Simulation summary

tetragonal B$_{2}$PAs (space group I$\bar{4}$2d, #122) / TASK / calculated lowest direct bandgap: 1.697 eV
tetragonal intermetallic Ni$_{4}$Cu$_{3}$ (space group I4/mmm, #139), +0.75% biaxial strain in the (001) plane / PBEsol / net spin moment: 0.24 μB/atom
CaCuPH (space group P63mc) / r2SCAN / atomic volume: 15.6 Å^3/atom
monoclinic intermetallic Y$_{3}$Co$_{2}$Pb$_{3}$ (space group C2/m, #12) / MACE-MPA-0 (machine-learned potential) (remark: without LO-TO splitting) / top zone-centre optical mode: 199 1/cm
tetragonal ordered Ba$_{0.5}$Sr$_{0.5}$Cl$_{2}$ (space group P4/mmm, #123) / PBEsol+D3 / atomic volume: 29.1 Å^3/atom
LiAg2TaSe4 (space group P-42m) / HSE06 / formation enthalpy: -0.77 eV/atom
hexagonal intermetallic MoCu$_{3}$Co$_{2}$ (space group P$\bar{6}$m2, #187) / PET-OMat-S (machine-learned potential) / atomic volume: 12.4 Å^3/atom
trigonal Ti$_{3}$S$_{4}$Se$_{2}$ (space group P3m1, #156), on the lattice of W3S4Se2 / vdW-DF2 / N(E) within ~0.2 eV of E$_{F}$: 0.327 states/eV per atom